Relaxed structures from a DFT study of interstitial H in amorphous In-Al-Zn oxide (In:Al:Zn = 3:1:2)

They can include metastable forms and reference structures, such as a clean host or a free molecule. Learned potentials proposed many of the starting structures, and made any amorphous part.

A periodic cell (Al11HIn33O88Zn22, charge -1), relaxed in HSE06:
155
Lattice="12.6124 0 0 0 12.6124 0 0 0 12.6124" pbc="T T T"
O 6.703 1.495 0.003
In 1.014 2.853 0.204
Al 8.61 4.808 0.246
O 10.211 5.52 0.329
In 8.885 8.096 0.3
Al 6.051 12.464 0.292
O 0.611 0.82 0.415
O 9.69 10.041 0.644
Zn 3.183 11.132 0.559
O 4.557 9.721 0.7
Zn 1.443 8.147 0.91
O 12.048 7.791 1.03
O 1.412 10.12 1.072
O 4.481 12.578 1.105
In 2.825 5.079 1.432
O 7.066 11.591 1.444
O 2.708 2.858 1.51
O 0.639 4.463 1.548
In 11.755 9.951 1.472
In 9.144 11.936 1.634
O 7.866 4.211 1.709
Zn 6.941 2.439 1.798
In 11.686 5.812 1.83
O 4.861 5.553 1.859
In 6.828 6.211 2.023
O 2.397 7.112 2.145
O 8.723 7.253 2.148
O 11.273 11.925 2.196
Zn 0.391 0.337 2.272
In 5.685 10.288 2.357
In 3.723 1.365 2.462
Zn 4.106 7.795 2.619
O 6.033 8.204 2.671
O 8.528 1.71 2.763
O 5.468 2.665 3.036
Zn 1.994 10.376 3.022
O 2.209 12.342 2.953
O 10.703 4.503 3.129
Zn 9.052 3.603 3.171
O 10.473 9.228 3.232
Zn 1.117 3.491 3.355
O 3.743 9.722 3.5
O 0.189 10.088 3.506
O 2.659 4.661 3.623
Al 9.263 8.042 3.582
O 0.552 1.687 3.683
In 4.757 4.747 3.809
O 12.605 6.467 3.759
O 8.925 11.863 3.774
O 6.754 5.755 4.042
Zn 11.008 11.134 3.968
Al 8.755 0.935 4.32
O 5.912 11.009 4.318
O 3.848 1.263 4.539
In 2.091 6.514 4.534
O 4.209 6.832 4.455
In 12.072 8.413 4.487
O 8.045 8.778 4.617
O 10.117 7.075 4.834
In 6.128 7.7 4.819
In 11.318 5.236 4.928
Zn 7.765 10.765 4.893
In 2.142 0.256 5.046
O 8.305 3.796 5.036
Al 4.418 10.338 5.019
In 5.693 1.931 5.108
O 10.105 1.823 5.167
O 0.308 3.879 5.333
H 10.462 11.326 5.436
O 7.449 0.928 5.488
In 12.192 1.868 5.515
O 1.238 8.141 5.534
O 5.547 4.061 5.61
Al 7.159 4.968 5.663
O 0.204 12.424 5.883
O 3.268 11.242 5.977
O 5.146 9.119 6.098
Al 9.382 3.11 6.215
O 7.26 6.697 6.326
O 2.458 5.651 6.45
In 9.226 8.203 6.438
O 11.277 9.042 6.462
O 1.717 1.765 6.625
O 10.435 4.46 6.605
Zn 11.566 11.004 6.659
O 8.201 10.093 6.888
In 1.786 3.802 6.975
O 5.491 1.886 7.246
O 7.34 4.54 7.54
In 0.523 8.528 7.46
Zn 5.251 3.971 7.604
Zn 7.217 1.179 7.685
O 11.71 1.717 7.695
O 8.959 2.187 7.664
In 6.227 9.793 7.73
In 3.452 6.821 7.801
O 10.122 12.025 7.788
In 0.725 0.249 7.945
O 0.653 10.643 7.957
In 2.921 10.61 7.989
Zn 10.722 5.7 8.125
Al 6.942 6.364 8.078
O 9.397 7.107 8.131
O 2.535 8.592 8.139
Zn 3.885 1.53 8.213
O 5.199 5.929 8.196
O 12.422 6.751 8.242
Al 10.178 1.067 8.27
Al 8.747 11.094 8.282
O 3.472 3.469 8.358
O 7.21 11.963 8.462
O 2.708 0.011 8.571
O 6.854 8.107 8.636
O 0.67 4.106 8.737
O 4.791 10.505 8.993
In 8.34 3.921 9.343
Al 0.655 5.745 9.388
O 10.408 4.276 9.452
O 2.393 6.068 9.488
In 12.036 2.735 9.604
O 9.166 10.114 9.637
Zn 5.63 12.166 9.711
O 7.339 2.103 9.791
O 7.604 5.92 9.756
In 8.605 8.057 9.822
O 0.403 0.773 9.98
O 10.257 1.239 10.011
O 4.551 1.113 10.156
In 3.223 4.235 10.357
In 2.493 0.64 10.677
O 5.25 4.239 10.855
O 12.451 5.765 10.912
Zn 5.758 2.402 10.956
O 4.643 7.669 11.005
O 2.22 2.623 11.131
In 6.009 6.145 11.079
Zn 2.76 7.183 11.147
O 10.189 8.09 11.262
Zn 10.182 10.205 11.261
O 2.619 11.35 11.333
In 8.604 1.599 11.389
Zn 10.936 4.612 11.383
O 1.243 8.324 11.508
O 7.391 8.57 11.535
In 5.524 9.483 11.473
O 6.062 11.487 11.456
O 8.71 3.668 11.563
Zn 12.012 7.476 11.62
Zn 1.068 10.273 11.551
In 11.662 0.452 11.7
O 11.83 2.851 11.684
O 11.883 10.926 11.775
O 2.794 5.441 12.045
O 9.696 0.349 12.53
O 7.452 6.14 12.609

A periodic cell (Al11HIn33O88Zn22, charge +1), relaxed in r2SCAN:
155
Lattice="12.6124 0 0 0 12.6124 0 0 0 12.6124" pbc="T T T"
O 6.763 1.48 0.032
O 7.455 6.085 0.02
In 1.012 2.89 0.141
O 0.735 0.78 0.222
Al 8.615 4.759 0.259
O 10.211 5.486 0.327
In 8.95 8.144 0.321
Al 6.206 12.428 0.368
O 9.858 10.102 0.6
Zn 3.248 11.158 0.597
O 4.549 9.694 0.727
Zn 1.423 8.107 0.886
O 12.035 7.746 1.034
O 1.27 10.1 1.071
O 4.642 12.488 1.21
In 2.833 5.089 1.409
O 0.657 4.458 1.526
O 2.663 2.817 1.556
In 11.742 9.871 1.645
O 7.231 11.585 1.56
O 7.926 4.139 1.748
In 9.291 12.057 1.72
Zn 7.018 2.381 1.828
O 4.875 5.557 1.836
In 11.674 5.779 1.835
In 6.855 6.22 2.032
Zn 0.529 0.341 2.085
O 2.4 7.137 2.151
O 8.761 7.248 2.15
O 11.392 11.984 2.171
In 3.822 1.368 2.433
In 5.711 10.312 2.377
Zn 4.133 7.805 2.552
O 6.045 8.213 2.668
O 8.61 1.514 2.773
O 2.278 12.292 2.808
O 5.534 2.642 3.035
Zn 2.013 10.327 2.977
Zn 9.087 3.549 3.205
O 10.744 4.437 3.161
Zn 1.211 3.406 3.278
O 10.491 9.216 3.258
O 3.752 9.737 3.506
O 2.666 4.662 3.603
Al 9.266 8.042 3.598
O 0.231 10.166 3.628
O 0.611 1.584 3.653
In 4.762 4.758 3.797
O 12.609 6.495 3.75
O 6.748 5.782 4.054
Zn 11.398 11.496 4.084
O 9.359 11.814 4.145
Al 8.829 0.888 4.42
O 4.197 6.864 4.44
O 5.951 10.961 4.384
O 3.848 1.244 4.524
In 2.081 6.537 4.497
In 12.041 8.436 4.507
O 8.031 8.793 4.61
In 6.098 7.739 4.824
In 2.1 0.234 4.899
In 11.359 5.253 4.939
O 10.123 7.085 4.872
Zn 7.828 10.803 4.941
O 8.267 3.79 5.026
Al 4.395 10.35 5.039
In 5.71 1.905 5.115
O 10.098 1.899 5.188
O 0.355 3.866 5.278
In 12.164 1.902 5.447
O 7.449 0.839 5.489
O 5.524 4.051 5.6
O 1.202 8.165 5.569
Al 7.129 4.979 5.662
O 12.439 12.279 5.691
O 3.178 11.245 5.967
Al 9.359 3.178 6.23
O 5.034 9.126 6.189
O 7.249 6.725 6.347
O 2.413 5.686 6.43
O 11.207 9.198 6.434
O 1.577 1.647 6.478
In 9.124 8.159 6.451
O 10.447 4.491 6.611
Zn 11.328 11.06 6.786
In 1.791 3.783 6.909
O 8.185 10.09 6.893
O 5.481 1.879 7.252
O 7.282 4.554 7.538
In 0.42 8.535 7.452
O 11.676 1.717 7.632
Zn 5.197 3.979 7.575
O 8.908 2.249 7.662
In 3.392 6.924 7.745
O 9.956 12.097 7.651
Zn 7.188 1.2 7.756
In 6.23 9.8 7.758
In 0.722 0.34 7.911
In 3.104 10.633 8.029
Zn 10.689 5.711 8.143
O 5.113 5.949 8.145
Al 6.856 6.365 8.097
Al 10.13 1.115 8.213
O 12.383 6.769 8.237
O 9.454 7.163 8.17
O 2.401 8.72 8.167
O 0.251 10.78 8.248
Zn 3.946 1.48 8.299
O 3.42 3.399 8.29
Al 8.68 11.101 8.295
O 7.134 11.947 8.464
O 2.689 12.584 8.561
O 0.665 4.13 8.664
O 6.835 8.104 8.654
O 4.849 10.447 9.161
H 12.523 10.802 9.183
In 8.272 3.922 9.363
Al 0.656 5.758 9.355
O 10.369 4.288 9.451
O 2.388 6.117 9.45
In 11.996 2.801 9.552
O 9.16 10.131 9.626
O 7.312 2.037 9.788
O 7.566 5.928 9.755
Zn 5.685 12.172 9.817
O 0.462 0.919 9.9
O 10.253 1.23 9.949
In 8.59 8.054 9.852
O 4.539 1.072 10.204
In 3.243 4.272 10.288
In 2.454 0.648 10.767
O 5.284 4.207 10.755
O 12.471 5.737 10.895
Zn 5.757 2.376 10.995
O 4.635 7.665 10.986
O 2.295 2.667 11.139
In 5.992 6.129 11.139
Zn 2.76 7.205 11.143
O 11.987 11.023 11.051
Zn 10.26 10.21 11.218
O 10.219 8.099 11.254
In 8.629 1.569 11.378
Zn 10.926 4.624 11.372
O 2.657 11.338 11.393
O 8.677 3.644 11.546
O 1.234 8.323 11.508
In 5.518 9.48 11.461
O 6.179 11.467 11.528
In 11.685 0.464 11.563
Zn 12.017 7.449 11.613
O 7.4 8.552 11.586
Zn 1.065 10.279 11.599
O 11.808 2.844 11.657
O 2.849 5.457 12.015
O 9.778 0.344 12.509

A periodic cell (Al11HIn33O88Zn22, charge +1), relaxed in HSE06:
155
Lattice="12.6124 0 0 0 12.6124 0 0 0 12.6124" pbc="T T T"
O 6.794 1.454 0.006
O 7.369 6.016 0.029
In 1.004 2.884 0.134
O 0.663 0.811 0.246
Al 8.592 4.765 0.269
O 10.167 5.554 0.323
In 9.134 8.099 0.344
Al 6.235 12.412 0.358
Zn 3.378 11.213 0.524
O 9.918 10.1 0.59
O 4.595 9.715 0.769
Zn 1.385 8.105 0.917
O 11.995 7.727 1.029
O 1.203 10.085 1.093
O 4.686 12.533 1.216
In 2.838 5.087 1.41
O 0.657 4.46 1.501
O 7.263 11.557 1.536
O 2.639 2.811 1.577
In 11.737 9.884 1.683
In 9.309 12.082 1.704
Zn 7.025 2.371 1.821
O 7.939 4.12 1.754
In 11.678 5.766 1.822
O 4.87 5.517 1.858
In 6.824 6.234 2.028
Zn 0.51 0.358 2.099
O 2.396 7.12 2.144
O 8.722 7.257 2.149
O 11.373 11.99 2.204
In 3.833 1.387 2.436
In 5.762 10.303 2.401
Zn 4.087 7.849 2.618
O 6.022 8.209 2.693
O 8.624 1.485 2.759
O 2.274 12.323 2.82
O 5.542 2.627 3.029
Zn 1.992 10.37 2.963
O 10.747 4.439 3.141
Zn 9.092 3.542 3.207
O 10.485 9.169 3.248
Zn 1.221 3.394 3.26
O 3.74 9.755 3.491
O 2.66 4.662 3.605
Al 9.248 8.02 3.607
O 0.6 1.588 3.677
O 12.591 6.486 3.745
O 0.212 10.164 3.657
In 4.75 4.774 3.811
O 6.741 5.795 4.055
Zn 11.4 11.52 4.112
O 9.359 11.813 4.174
Al 8.828 0.885 4.416
O 5.956 10.982 4.37
O 3.849 1.277 4.521
In 2.058 6.51 4.504
O 4.173 6.86 4.457
In 12.023 8.424 4.505
O 8.03 8.786 4.624
In 6.087 7.728 4.828
In 2.108 0.277 4.892
In 11.346 5.241 4.92
O 10.11 7.076 4.883
O 8.269 3.81 5.025
Al 4.399 10.364 5.01
Zn 7.836 10.799 4.953
In 5.713 1.92 5.108
O 10.094 1.916 5.171
O 0.337 3.866 5.293
O 7.442 0.864 5.465
In 12.152 1.909 5.454
O 5.526 4.059 5.591
O 1.164 8.12 5.565
Al 7.126 4.99 5.664
O 12.417 12.291 5.722
O 3.172 11.261 5.915
O 5.05 9.14 6.142
Al 9.353 3.183 6.223
O 2.4 5.671 6.436
O 7.23 6.737 6.354
O 11.207 9.189 6.439
O 1.562 1.653 6.479
In 9.12 8.159 6.454
O 10.441 4.499 6.596
Zn 11.322 11.051 6.825
In 1.766 3.781 6.918
O 8.171 10.086 6.91
O 5.484 1.894 7.239
In 0.409 8.517 7.44
O 7.279 4.568 7.537
O 11.664 1.724 7.631
O 8.907 2.249 7.649
Zn 5.186 3.99 7.57
In 3.364 6.904 7.747
In 6.225 9.76 7.735
O 9.947 12.092 7.677
Zn 7.179 1.207 7.776
In 0.7 0.346 7.9
In 3.078 10.637 7.944
Zn 10.685 5.722 8.129
O 5.101 5.969 8.137
Al 6.85 6.371 8.105
O 2.394 8.719 8.106
Al 10.12 1.118 8.21
O 9.43 7.164 8.17
Zn 3.942 1.476 8.266
O 3.402 3.397 8.283
O 12.384 6.775 8.264
O 0.25 10.788 8.251
Al 8.664 11.101 8.312
O 7.152 11.973 8.496
O 2.663 12.578 8.524
O 0.667 4.129 8.68
O 6.837 8.105 8.687
O 4.817 10.482 9.012
H 12.536 10.815 9.188
In 8.281 3.94 9.353
O 10.361 4.302 9.44
Al 0.655 5.756 9.369
In 11.972 2.813 9.544
O 2.388 6.117 9.465
O 9.149 10.122 9.63
O 7.345 2.077 9.794
O 7.547 5.916 9.761
Zn 5.651 12.095 9.811
O 0.464 0.948 9.882
O 10.26 1.248 9.942
In 8.603 8.052 9.866
O 4.539 1.038 10.166
In 3.213 4.25 10.284
In 2.456 0.657 10.702
O 5.249 4.158 10.712
O 12.475 5.726 10.905
Zn 5.757 2.334 10.961
O 12.008 11.04 11.002
In 5.965 6.039 11.131
O 4.705 7.652 11.063
O 2.317 2.647 11.168
Zn 2.806 7.199 11.162
O 10.282 8.106 11.211
Zn 10.288 10.21 11.197
In 8.654 1.598 11.377
Zn 10.904 4.637 11.379
O 2.618 11.394 11.423
In 11.69 0.464 11.538
O 1.281 8.324 11.534
O 6.131 11.412 11.542
O 11.815 2.872 11.636
O 8.722 3.659 11.554
Zn 12.073 7.457 11.594
In 5.669 9.384 11.618
Zn 1.061 10.288 11.643
O 7.545 8.537 11.664
O 2.891 5.44 12.016
O 9.786 0.345 12.485

A periodic cell (Al11HIn33O88Zn22, charge +1), relaxed in r2SCAN:
155
Lattice="12.6124 0 0 0 12.6124 0 0 0 12.6124" pbc="T T T"
O 7.44 6.178 0
O 6.782 1.544 0.051
O 0.627 0.735 0.25
In 0.933 2.835 0.179
Al 8.61 4.839 0.251
O 10.159 5.709 0.255
In 8.996 8.006 0.333
Al 6.15 12.502 0.349
Zn 3.302 11.106 0.5
O 4.796 9.844 0.595
O 9.428 10.064 0.729
O 4.5 0.032 0.97
O 12.069 7.821 1.014
Zn 1.499 8.186 0.959
O 1.658 10.127 1.048
In 2.835 5.061 1.403
In 11.608 9.978 1.387
O 2.663 2.824 1.459
O 0.641 4.495 1.501
O 7.092 11.737 1.643
O 7.928 4.19 1.729
Zn 6.996 2.429 1.845
In 11.683 5.839 1.818
In 9.164 12.08 1.839
O 4.877 5.517 1.872
Zn 0.484 0.358 2.137
In 6.83 6.215 2.055
O 11.281 12.029 2.088
O 2.419 7.102 2.18
O 8.743 7.197 2.194
In 3.759 1.376 2.429
In 5.765 10.265 2.396
Zn 4.114 7.774 2.681
O 6.025 8.184 2.7
O 8.606 1.56 2.793
O 2.243 12.353 2.906
O 5.511 2.638 3.044
Zn 2.058 10.371 2.965
O 10.726 4.494 3.117
Zn 9.078 3.594 3.212
O 10.488 9.244 3.171
Zn 1.132 3.469 3.296
O 0.213 10.161 3.375
O 3.806 9.762 3.508
O 0.516 1.683 3.575
O 2.656 4.637 3.599
Al 9.28 8.073 3.581
O 12.611 6.492 3.73
In 4.751 4.74 3.837
Zn 11.376 11.45 3.981
O 6.752 5.772 4.085
O 9.304 11.845 4.13
In 12.081 8.485 4.394
O 5.983 10.987 4.394
Al 8.828 0.932 4.45
O 3.817 1.294 4.537
In 2.07 6.506 4.513
O 4.207 6.837 4.515
O 8.053 8.808 4.615
O 10.15 7.114 4.84
In 11.348 5.269 4.927
In 6.141 7.721 4.865
In 2.132 0.185 4.98
O 8.295 3.789 5.04
Zn 7.839 10.795 4.973
In 5.684 1.903 5.13
Al 4.442 10.358 5.065
O 10.11 1.913 5.22
O 0.322 3.856 5.309
In 12.178 1.851 5.441
O 7.454 0.894 5.525
O 1.24 8.206 5.472
O 12.39 12.275 5.487
O 5.547 4.047 5.629
Al 7.157 4.973 5.684
O 3.273 11.257 6.034
O 5.111 9.121 6.177
Al 9.388 3.193 6.262
O 2.404 5.629 6.433
O 7.314 6.724 6.376
In 9.22 8.188 6.436
O 11.244 9.215 6.359
O 1.537 1.578 6.502
O 10.428 4.551 6.616
Zn 11.512 11.065 6.777
In 1.758 3.73 6.934
O 8.218 10.075 6.934
O 5.506 1.899 7.286
In 0.514 8.586 7.387
O 7.332 4.548 7.549
Zn 5.216 3.962 7.606
Zn 7.241 1.228 7.702
O 11.745 1.678 7.714
O 8.981 2.233 7.696
In 3.427 6.848 7.733
O 10.056 12.056 7.688
In 6.223 9.827 7.773
O 0.653 10.745 7.887
In 0.735 0.256 8.005
Al 6.894 6.371 8.112
O 2.516 8.641 8.144
In 2.973 10.641 8.123
Zn 10.741 5.732 8.16
O 5.164 5.918 8.175
O 12.459 6.778 8.161
O 9.554 7.255 8.208
Al 10.191 1.084 8.269
O 3.417 3.379 8.297
Al 8.706 11.134 8.295
Zn 3.998 1.481 8.353
O 7.141 11.979 8.406
O 2.735 0.044 8.627
O 0.646 4.08 8.699
O 6.83 8.12 8.681
Al 0.675 5.747 9.308
O 4.882 10.459 9.253
In 8.331 3.928 9.35
O 10.409 4.28 9.447
O 2.412 6.064 9.449
In 12.071 2.704 9.694
O 7.352 2.068 9.805
O 7.621 5.953 9.767
In 8.622 8.163 9.805
O 9.01 10.289 9.77
Zn 5.763 12.215 9.816
O 0.362 0.668 10.038
O 10.275 1.172 10.023
O 4.579 1.051 10.295
In 3.195 4.205 10.299
O 5.26 4.162 10.713
In 2.452 0.612 10.8
O 12.471 5.764 10.844
Zn 5.8 2.374 11.027
O 2.089 2.63 11.036
O 4.709 7.645 10.988
In 5.974 6.049 11.089
Zn 2.834 7.164 11.124
O 10.377 8.205 11.226
H 10.625 9.159 11.213
O 2.701 11.259 11.237
In 5.556 9.504 11.304
In 8.661 1.621 11.402
Zn 10.918 4.682 11.352
O 1.363 8.297 11.546
O 6.554 11.524 11.506
In 11.6 0.117 11.65
O 8.718 3.69 11.575
Zn 12.209 7.445 11.646
O 7.567 8.78 11.568
Zn 1.13 10.249 11.622
Zn 8.554 10.782 11.648
O 11.725 2.915 11.742
O 11.893 10.651 11.919
O 2.928 5.426 12.01
O 9.507 0.022 12.375

A periodic cell (Al11HIn33O88Zn22, charge +1), relaxed in HSE06:
155
Lattice="12.6124 0 0 0 12.6124 0 0 0 12.6124" pbc="T T T"
O 6.792 1.533 0.042
O 7.424 6.164 0.006
In 0.943 2.844 0.169
O 0.554 0.78 0.286
Al 8.611 4.846 0.266
O 10.152 5.726 0.269
In 8.985 8 0.33
Al 6.162 12.492 0.347
Zn 3.352 11.112 0.49
O 4.862 9.874 0.582
O 9.418 10.052 0.714
O 4.524 0.048 0.99
O 12.067 7.824 1.024
Zn 1.486 8.195 0.987
O 1.744 10.119 1.056
In 2.833 5.069 1.418
In 11.554 9.969 1.394
O 2.617 2.818 1.533
O 0.644 4.503 1.486
O 7.115 11.727 1.629
O 7.923 4.192 1.732
Zn 6.987 2.433 1.836
In 11.694 5.834 1.814
In 9.162 12.12 1.835
O 4.879 5.469 1.879
In 6.803 6.214 2.054
O 11.253 12.014 2.099
Zn 0.454 0.379 2.159
O 2.424 7.094 2.188
O 8.699 7.213 2.185
In 3.764 1.374 2.437
In 5.797 10.256 2.392
Zn 4.076 7.828 2.746
O 6.005 8.181 2.716
O 8.61 1.559 2.789
O 2.221 12.374 2.939
O 5.506 2.624 3.041
Zn 2.043 10.402 2.967
O 10.721 4.509 3.106
Zn 9.079 3.598 3.209
O 10.468 9.217 3.17
Zn 1.165 3.442 3.266
O 0.187 10.131 3.338
O 3.809 9.785 3.503
O 0.49 1.693 3.597
O 2.654 4.647 3.615
Al 9.264 8.05 3.582
O 12.602 6.479 3.734
In 4.741 4.758 3.846
Zn 11.37 11.443 3.982
O 6.742 5.777 4.084
O 9.292 11.854 4.132
Al 8.826 0.94 4.449
In 12.068 8.468 4.375
O 5.998 11 4.364
O 3.828 1.286 4.536
In 2.058 6.49 4.528
O 4.197 6.839 4.536
O 8.052 8.792 4.625
O 10.145 7.102 4.838
In 11.347 5.248 4.915
In 6.139 7.712 4.869
In 2.145 0.203 4.996
O 8.296 3.797 5.038
Al 4.465 10.378 5.045
Zn 7.848 10.78 4.962
In 5.682 1.917 5.115
O 10.109 1.921 5.215
O 0.309 3.843 5.345
O 7.447 0.921 5.51
In 12.171 1.842 5.45
O 1.219 8.191 5.451
O 12.373 12.27 5.484
O 5.547 4.048 5.614
Al 7.155 4.974 5.68
O 3.289 11.262 6.018
O 5.145 9.15 6.151
Al 9.384 3.195 6.259
O 11.253 9.208 6.344
O 2.392 5.619 6.446
O 7.307 6.719 6.373
In 9.231 8.184 6.426
O 1.529 1.566 6.515
O 10.421 4.556 6.603
Zn 11.517 11.058 6.785
O 8.22 10.062 6.94
In 1.731 3.73 6.953
O 5.506 1.906 7.267
In 0.519 8.578 7.36
O 7.331 4.546 7.544
Zn 5.205 3.964 7.589
Zn 7.242 1.217 7.658
O 11.745 1.657 7.721
O 8.986 2.221 7.685
In 3.405 6.823 7.748
O 10.058 12.044 7.709
In 6.233 9.804 7.767
O 0.664 10.746 7.875
In 0.739 0.251 8.023
Zn 10.744 5.74 8.147
Al 6.886 6.362 8.104
O 12.476 6.777 8.146
O 2.524 8.638 8.092
In 2.983 10.632 8.083
O 5.155 5.921 8.155
O 9.559 7.271 8.201
Al 10.188 1.075 8.272
Zn 4 1.486 8.336
O 3.402 3.381 8.3
Al 8.701 11.126 8.294
O 7.148 11.979 8.392
O 2.742 0.025 8.609
O 0.646 4.075 8.727
O 6.832 8.108 8.68
O 4.886 10.436 9.229
In 8.333 3.933 9.343
Al 0.669 5.751 9.311
O 10.396 4.286 9.434
O 2.407 6.056 9.464
In 12.031 2.709 9.68
O 7.38 2.095 9.817
O 7.612 5.941 9.755
In 8.623 8.166 9.79
O 8.999 10.283 9.769
Zn 5.771 12.185 9.809
O 0.38 0.692 10.045
O 10.287 1.181 10.025
O 4.603 1.041 10.258
In 3.192 4.2 10.311
O 5.245 4.168 10.733
In 2.485 0.613 10.761
O 12.438 5.807 10.821
Zn 5.807 2.372 11.01
O 4.724 7.626 11.018
O 2.178 2.604 11.101
In 5.989 6.038 11.084
Zn 2.838 7.144 11.151
O 10.361 8.208 11.227
H 10.596 9.159 11.216
Zn 10.911 4.704 11.349
In 5.581 9.477 11.305
O 2.7 11.293 11.256
In 8.675 1.64 11.407
O 6.561 11.511 11.501
O 8.746 3.701 11.591
Zn 12.213 7.476 11.648
O 1.378 8.297 11.567
O 7.573 8.75 11.551
Zn 8.553 10.785 11.65
In 11.613 0.114 11.654
O 11.765 2.968 11.711
Zn 1.154 10.25 11.672
O 2.893 5.399 12.024
O 11.912 10.665 11.958
O 9.521 0.043 12.373

A periodic cell (Al11HIn33O88Zn22, charge +1), relaxed in r2SCAN:
155
Lattice="12.6124 0 0 0 12.6124 0 0 0 12.6124" pbc="T T T"
O 6.76 1.545 0.053
O 0.731 0.72 0.221
In 0.943 2.827 0.182
Al 8.584 4.799 0.237
O 10.184 5.512 0.323
In 9.075 8.024 0.306
Zn 3.322 11.074 0.409
Al 6.133 12.505 0.351
O 4.832 9.847 0.564
O 9.436 10.086 0.793
Zn 1.437 8.163 0.903
O 4.475 0.015 0.959
O 12.012 7.834 0.978
O 1.698 10.106 0.98
In 2.894 5.079 1.338
In 11.603 9.993 1.325
O 2.701 2.844 1.438
O 0.709 4.559 1.401
O 7.089 11.742 1.635
O 7.913 4.182 1.737
Zn 6.987 2.428 1.849
In 11.697 5.827 1.793
O 4.923 5.516 1.859
In 9.167 12.115 1.851
Zn 0.473 0.361 2.119
In 6.873 6.233 2.053
O 2.439 7.106 2.094
O 11.293 12.037 2.059
O 8.781 7.229 2.169
In 3.74 1.362 2.431
In 5.767 10.263 2.388
Zn 4.121 7.768 2.646
O 6.032 8.184 2.694
O 8.603 1.562 2.801
Zn 2.081 10.38 2.89
O 2.2 12.371 2.941
O 5.498 2.622 3.047
O 10.764 4.478 3.119
Zn 1.16 3.507 3.241
Zn 9.1 3.605 3.198
O 10.491 9.312 3.224
O 0.244 10.109 3.292
O 0.387 1.797 3.408
O 3.814 9.772 3.495
O 2.676 4.653 3.559
Al 9.303 8.097 3.572
O 0.024 6.489 3.701
In 4.773 4.724 3.812
Zn 11.364 11.369 3.925
O 6.767 5.76 4.079
O 9.302 11.847 4.121
In 12.105 8.478 4.375
O 5.998 10.958 4.399
Al 8.835 0.932 4.46
O 3.847 1.218 4.536
In 2.083 6.5 4.496
O 4.208 6.833 4.48
O 8.058 8.785 4.617
O 10.176 7.114 4.816
In 11.372 5.267 4.916
In 6.146 7.698 4.854
Zn 7.859 10.769 4.941
In 2.185 0.092 5.028
O 8.325 3.795 5.044
In 5.694 1.881 5.134
Al 4.459 10.323 5.067
O 10.129 1.897 5.222
In 12.207 1.833 5.337
O 0.343 3.85 5.289
O 12.421 12.254 5.384
O 7.467 0.883 5.542
O 1.242 8.19 5.483
O 5.557 4.026 5.615
Al 7.164 4.959 5.686
O 3.305 11.202 6.072
O 5.127 9.083 6.176
Al 9.425 3.19 6.256
O 1.529 1.554 6.441
O 2.376 5.634 6.422
O 7.308 6.708 6.377
In 9.219 8.141 6.433
O 11.255 9.204 6.364
O 10.466 4.545 6.615
Zn 11.57 11.066 6.695
In 1.735 3.725 6.917
O 8.248 10.049 6.928
O 5.519 1.872 7.289
In 0.504 8.579 7.395
Zn 5.215 3.954 7.6
O 7.311 4.541 7.561
O 10.11 12.058 7.633
Zn 7.255 1.222 7.733
O 11.759 1.693 7.685
O 8.994 2.238 7.687
In 3.393 6.859 7.716
In 6.245 9.8 7.761
O 0.646 10.766 7.872
In 0.735 0.28 7.997
O 5.128 5.93 8.105
Al 6.852 6.362 8.116
Al 10.21 1.088 8.233
O 3.399 3.358 8.247
Zn 10.76 5.704 8.17
O 12.452 6.796 8.236
O 9.541 7.191 8.185
O 2.494 8.646 8.176
In 2.97 10.643 8.186
Al 8.768 11.138 8.217
Zn 4.005 1.47 8.348
O 7.218 11.93 8.458
O 2.727 0.058 8.61
O 0.634 4.087 8.692
O 6.897 8.125 8.682
O 4.911 10.467 9.228
Al 0.678 5.738 9.349
In 8.283 3.924 9.371
O 10.388 4.278 9.485
O 2.417 6.047 9.454
In 12.046 2.715 9.672
O 7.346 2.001 9.772
O 7.505 5.925 9.8
O 9.254 10.352 9.761
Zn 5.777 12.22 9.807
In 8.61 7.88 9.903
O 0.376 0.712 10.023
O 10.273 1.144 9.99
H 10.197 10.248 9.97
In 3.228 4.194 10.245
O 4.565 1.026 10.292
O 5.317 4.087 10.523
In 2.436 0.621 10.812
O 12.549 5.716 10.922
O 4.719 7.681 10.892
Zn 5.804 2.333 11.025
O 2.121 2.666 11.051
Zn 2.833 7.209 11.087
O 2.696 11.233 11.145
In 5.813 5.966 11.205
O 10.207 7.874 11.209
In 5.585 9.501 11.272
In 8.65 1.586 11.371
Zn 10.963 4.667 11.377
Zn 12.064 7.496 11.534
O 1.293 8.266 11.487
O 7.607 8.901 11.539
O 6.574 11.552 11.498
O 8.615 3.651 11.554
Zn 1.113 10.237 11.572
In 11.624 0.202 11.668
O 11.713 2.82 11.744
Zn 8.503 10.771 11.778
O 11.909 10.739 11.886
O 3.337 5.495 11.958
O 9.506 0.023 12.376
O 7.424 6.164 12.595
